As<sub>4</sub>BaPd<sub>6</sub> in P-6m2 by r2SCAN -> 5p orbital population per Ba atom (occupied states) 5.9, centroid of the occupied Ba 5p PDOS (E<sub>F</sub> = 0) -13.12 eV, 4d orbital population per Pd atom (occupied states) 9.2, centroid of the occupied Pd 4d PDOS (E<sub>F</sub> = 0) -3.24 eV, 4s orbital population per As atom (occupied states) 1.7, centroid of the occupied As 4s PDOS (E<sub>F</sub> = 0) -11.50 eV
Ag2CuRhCl6 in P1 by r²SCAN+rVV10 -> 4d orbital population per Ag atom (occupied states) 9.9, band center ε_4d − E<sub>VBM</sub> of occupied Ag states -2.31 eV, 3d orbital population per Cu atom (occupied states) 9.7, band center ε_3d − E<sub>VBM</sub> of occupied Cu states -0.93 eV, 4d orbital population per Rh atom (occupied states) 7.7, band center ε_4d − E<sub>VBM</sub> of occupied Rh states -2.60 eV
MgP<sub>4</sub>Ru<sub>6</sub> in P-6m2 by r2SCAN -> 4d orbital population per Ru atom (occupied states) 7.4, centroid of the occupied Ru 4d PDOS (E<sub>F</sub> = 0) -2.83 eV, 3p orbital population per P atom (occupied states) 3.4, centroid of the occupied P 3p PDOS (E<sub>F</sub> = 0) -5.20 eV
ordered K<sub>0.5</sub>Li<sub>0.5</sub>PO<sub>3</sub> in P2<sub>1</sub>/c by r2SCAN -> 3p orbital population per K atom (occupied states) 6.0, band center ε_3p − E<sub>VBM</sub> of occupied K states -10.75 eV, 3p orbital population per P atom (occupied states) 1.2, band center ε_3p − E<sub>VBM</sub> of occupied P states -5.33 eV, 2p orbital population per O atom (occupied states) 5.0, band center ε_2p − E<sub>VBM</sub> of occupied O states -2.61 eV
Bi<sub>2</sub>Fr<sub>2</sub>Pb in C2/m by r²SCAN+rVV10 -> 6s orbital population per Pb atom (occupied states) 1.8, centroid of the occupied Pb 6s PDOS (E<sub>F</sub> = 0) -8.45 eV, 6p orbital population per Pb atom (occupied states) 2.4, centroid of the occupied Pb 6p PDOS (E<sub>F</sub> = 0) -2.35 eV, 6s orbital population per Bi atom (occupied states) 1.8, centroid of the occupied Bi 6s PDOS (E<sub>F</sub> = 0) -10.62 eV
ilmenite-type GeMgO<sub>3</sub> by r2SCAN -> 4s orbital population per Ge atom (occupied states) 0.6, band center ε_4s − E<sub>VBM</sub> of occupied Ge states -6.97 eV, 4p orbital population per Ge atom (occupied states) 0.9, band center ε_4p − E<sub>VBM</sub> of occupied Ge states -3.96 eV, 2p orbital population per O atom (occupied states) 5.2, band center ε_2p − E<sub>VBM</sub> of occupied O states -2.06 eV
K<sub>2</sub>NpS<sub>6</sub>Y<sub>2</sub> in C2/m by r²SCAN+rVV10 -> 3p orbital population per S atom (occupied states) 4.8, band center ε_3p − E<sub>VBM</sub> of occupied S states -1.84 eV
BiInSe<sub>5</sub>Sn<sub>2</sub> in Cmc2<sub>1</sub> by r²SCAN+rVV10 -> 6s orbital population per Bi atom (occupied states) 2.0, band center ε_6s − E<sub>VBM</sub> of occupied Bi states -10.28 eV, 6p orbital population per Bi atom (occupied states) 2.3, 5s orbital population per In atom (occupied states) 1.0, band center ε_5s − E<sub>VBM</sub> of occupied In states -6.29 eV, 5p orbital population per In atom (occupied states) 1.6
Ba<sub>8</sub>O<sub>24</sub>Re<sub>2</sub>W<sub>3</sub> in R-3m by r2SCAN -> 5p orbital population per Ba atom (occupied states) 5.9, centroid of the occupied Ba 5p PDOS (E<sub>F</sub> = 0) -11.73 eV, 5d orbital population per W atom (occupied states) 3.1, centroid of the occupied W 5d PDOS (E<sub>F</sub> = 0) -5.10 eV, 5d orbital population per Re atom (occupied states) 3.8, centroid of the occupied Re 5d PDOS (E<sub>F</sub> = 0) -7.14 eV
CoK<sub>2</sub>NpO<sub>6</sub> in I4/mmm by r²SCAN+U -> 3p orbital population per K atom (occupied states) 6.0, band center ε_3p − E<sub>VBM</sub> of occupied K states -12.09 eV, 3d orbital population per Co atom (occupied states) 6.7, band center ε_3d − E<sub>VBM</sub> of occupied Co states -4.85 eV, 6d orbital population per Np atom (occupied states) 1.7, band center ε_6d − E<sub>VBM</sub> of occupied Np states -3.67 eV
Mg<sub>3</sub>Nb<sub>2</sub>O<sub>8</sub> in C2/m by r2SCAN -> 4d orbital population per Nb atom (occupied states) 2.6, band center ε_4d − E<sub>VBM</sub> of occupied Nb states -3.25 eV, 2p orbital population per O atom (occupied states) 5.1, band center ε_2p − E<sub>VBM</sub> of occupied O states -2.08 eV
CaGaPt<sub>2</sub>Zn in I-4m2 by r2SCAN -> 5d orbital population per Pt atom (occupied states) 9.2, centroid of the occupied Pt 5d PDOS (E<sub>F</sub> = 0) -3.41 eV, 3d orbital population per Zn atom (occupied states) 10, centroid of the occupied Zn 3d PDOS (E<sub>F</sub> = 0) -7.38 eV, 4s orbital population per Ga atom (occupied states) 1.4, centroid of the occupied Ga 4s PDOS (E<sub>F</sub> = 0) -6.80 eV
Bi<sub>2</sub>ScTiZr<sub>2</sub> in I4mm by r2SCAN -> 6s orbital population per Bi atom (occupied states) 1.6, centroid of the occupied Bi 6s PDOS (E<sub>F</sub> = 0) -11.64 eV, 6p orbital population per Bi atom (occupied states) 3.8, centroid of the occupied Bi 6p PDOS (E<sub>F</sub> = 0) -3.34 eV
CsInScTe<sub>3</sub> in P2<sub>1</sub>/m by r²SCAN+rVV10 -> 5p orbital population per Cs atom (occupied states) 6.0, centroid of the occupied Cs 5p PDOS (E<sub>F</sub> = 0) -8.90 eV, 3d orbital population per Sc atom (occupied states) 1.7, centroid of the occupied Sc 3d PDOS (E<sub>F</sub> = 0) -1.98 eV, 5s orbital population per In atom (occupied states) 1.2, centroid of the occupied In 5s PDOS (E<sub>F</sub> = 0) -4.99 eV
Ba<sub>2</sub>BiNa<sub>3</sub>Sb<sub>2</sub>Yb in Amm2 by r²SCAN+rVV10 -> 5p orbital population per Ba atom (occupied states) 6.0, band center ε_5p − E<sub>VBM</sub> of occupied Ba states -14.54 eV, 5d orbital population per Yb atom (occupied states) 1.5, 4f orbital population per Yb atom (occupied states) 13.9, band center ε_4f − E<sub>VBM</sub> of occupied Yb states -0.05 eV, 6s orbital population per Bi atom (occupied states) 1.7
Mo2Ni9Zn in P4/mmm by r2SCAN -> 4d orbital population per Mo atom (occupied states) 5.4, centroid of the occupied Mo 4d PDOS (E<sub>F</sub> = 0) -3.69 eV, 3d orbital population per Ni atom (occupied states) 8.8, centroid of the occupied Ni 3d PDOS (E<sub>F</sub> = 0) -2.39 eV, 3d orbital population per Zn atom (occupied states) 10, centroid of the occupied Zn 3d PDOS (E<sub>F</sub> = 0) -7.49 eV
CuLuPbSe<sub>3</sub> in Cmcm by r2SCAN -> 6s orbital population per Pb atom (occupied states) 2.0, band center ε_6s − E<sub>VBM</sub> of occupied Pb states -7.88 eV, 6p orbital population per Pb atom (occupied states) 1.5, 5d orbital population per Lu atom (occupied states) 2.0, 4f orbital population per Lu atom (occupied states) 14, band center ε_4f − E<sub>VBM</sub> of occupied Lu states -4.94 eV
KGe in I41/acd by r2SCAN -> 3p orbital population per K atom (occupied states) 6.0, band center ε_3p − E<sub>VBM</sub> of occupied K states -15.01 eV, 4s orbital population per Ge atom (occupied states) 1.6, band center ε_4s − E<sub>VBM</sub> of occupied Ge states -7.00 eV, 4p orbital population per Ge atom (occupied states) 3.0, band center ε_4p − E<sub>VBM</sub> of occupied Ge states -1.58 eV
Al<sub>3</sub>MgPt<sub>4</sub>Sr<sub>2</sub> in P-4m2 by r2SCAN -> 5d orbital population per Pt atom (occupied states) 9.2, centroid of the occupied Pt 5d PDOS (E<sub>F</sub> = 0) -3.61 eV, 3p orbital population per Al atom (occupied states) 2.3, centroid of the occupied Al 3p PDOS (E<sub>F</sub> = 0) -3.28 eV
AsGeHf<sub>4</sub> in P4/mcc by r2SCAN -> 5d orbital population per Hf atom (occupied states) 3.1, centroid of the occupied Hf 5d PDOS (E<sub>F</sub> = 0) -2.08 eV, 4s orbital population per Ge atom (occupied states) 1.2, centroid of the occupied Ge 4s PDOS (E<sub>F</sub> = 0) -9.51 eV, 4p orbital population per Ge atom (occupied states) 3.0, centroid of the occupied Ge 4p PDOS (E<sub>F</sub> = 0) -3.63 eV
Ta6CrRu5 in Cmmm by r2SCAN -> 5d orbital population per Ta atom (occupied states) 3.8, centroid of the occupied Ta 5d PDOS (E<sub>F</sub> = 0) -3.62 eV, 3d orbital population per Cr atom (occupied states) 5.3, centroid of the occupied Cr 3d PDOS (E<sub>F</sub> = 0) -2.20 eV, 4d orbital population per Ru atom (occupied states) 7.3, centroid of the occupied Ru 4d PDOS (E<sub>F</sub> = 0) -3.80 eV
Nb<sub>2</sub>Ni<sub>2</sub>Zn in P4/mbm by r2SCAN -> 4d orbital population per Nb atom (occupied states) 4.5, centroid of the occupied Nb 4d PDOS (E<sub>F</sub> = 0) -2.66 eV, 3d orbital population per Ni atom (occupied states) 8.7, centroid of the occupied Ni 3d PDOS (E<sub>F</sub> = 0) -2.77 eV, 3d orbital population per Zn atom (occupied states) 9.9, centroid of the occupied Zn 3d PDOS (E<sub>F</sub> = 0) -7.21 eV
H<sub>8</sub>LuN<sub>4</sub>Rb in C2/c by r2SCAN -> 2p orbital population per N atom (occupied states) 4.4, band center ε_2p − E<sub>VBM</sub> of occupied N states -2.82 eV, 1s orbital population per H atom (occupied states) 0.4, band center ε_1s − E<sub>VBM</sub> of occupied H states -5.66 eV
FrAs2Se4 in P-1 by r²SCAN+rVV10 -> 4s orbital population per As atom (occupied states) 1.9, band center ε_4s − E<sub>VBM</sub> of occupied As states -10.24 eV, 4p orbital population per As atom (occupied states) 2.8, 4p orbital population per Se atom (occupied states) 4.4, band center ε_4p − E<sub>VBM</sub> of occupied Se states -2.32 eV